First-principles data

compound  symmetry  system  theory  remark  result
La2Al2Ge (100) surface  Cmcm, #63  8.2 Å thick film  r²SCAN  doubtful: the cells may differ in a second way, such as a distortion that only some of them made, so their differences needn't come from the stated change  specific surface energy 1.0 J/m^2
TiNi2Al  P6_3/mmc, #194  neutral antisite Ti on the Ni sublattice, 32-atom supercell  PBEsol  -  near-Fermi-level density of states (DOS, window half-width ≈ 0.4 eV) 0.725 states/eV per atom
CaNi5Al7  Imm2, #44  neutral antisite Ca on the Al sublattice (next to 6 Al and 4 Ni), vs. pure elements, 26 atoms/cell  HSE06  doubtful: it includes the strain energy of another functional's geometry  defect formation enthalpy ΔH_f 3.7 eV
Ba3LaO4  C2/m  (010) surface, 7.5 Å film  vdW-DF-cx  -  WF 0.4 eV